Simulation summary

Task: estimate the PBEsol result for YNa2KBrCl5 (space group No. 1).
Answer: cell volume per atom 28.4 Å3/atom

Q: What does HSE06 give for Al2Ga2InSb5 (space group No. 8)?
A: The lattice parameter a is 14.61 Å, the lattice parameter b is 4.406 Å, the c-axis lattice parameter is 10.79 Å, the density is 5.037 g/cc, the ⟨d_NN⟩ is 2.677 Å and the conventional unit cell angle β is 119.5 deg.